Calculated properties

Compound & Space group & Case & Theory & Remark & Work function Φ [eV] \\
\hline
La2AuAl6Ge4 & R-3m & (10-11) surface, 7.3 Å film & DFT-PBEsol & - & 3.55 \\
Al3PtY3Ge2 & P-62m & (10-10)-oriented surface, 6.0 Å thin film & r2SCAN+D3(BJ)+SOC & - & 3.16 \\
Mg4Rh5Zn & P4/mmm & (110) surface, 4.3 Å film & r2SCAN+SOC & - & 4.01 \\
Pd2Te3 & P-3m1 & (10-10)-oriented surface, 7.1 Å thin film & DFT-PBEsol & - & 4.74 \\
MgCa4 & I4/m & (110)-oriented surface, 6.8 Å thin film & DFT-HSE06 & - & 2.95 \\
USbSe & P4/nmm & (100)-oriented surface, 8.2 Å thin film & DFT-r2SCAN & - & 4.02 \\
SnSc3 & Pm-3m & (111)-oriented surface, 10.3 Å thin film & rev-vdW-DF2 & - & 3.90 \\
Co2NiAgAl4 & Cmmm & (100) surface, 12.1 Å film & DFT-PBEsol & - & 4.07 \\
silicon diphosphide & - & point defect S_P (site 2 of 4) in a sheet, on 1 of 32 sublattice sites & N12 & doubtful & 3.96 \\
AlCuMg2 & P63/mmc & (11-20)-oriented surface, 10.9 Å thin film & DFT-PBEsol & - & 4.05 \\
AgAu4Pd4 & - & (100) surface slab, ca. 8 Å thick, in the ordered crystal's own setting & DFT-PBEsol & - & 5.22 \\
Mo8WNb3 & Immm & (001)-oriented surface, 9.5 Å thin film & r2SCAN+SOC & - & 4.07 \\
Hf5N4 & R-3m & (10-11)-oriented surface, 5.5 Å thin film & TM & - & 3.94 \\
AlZr2Si2 & - & (100) surface slab, ca. 8 Å thick, in the ordered crystal's own setting & DFT-PBEsol & - & 4.23 \\
RuNiCaGe2 & I-4m2 & (100)-oriented surface, 6.0 Å thin film & vdW-DF-C09 & - & 3.87 \\
WRu3 & I4/mmm & (100) surface, 9.5 Å film & optB88-vdW & - & 4.94 \\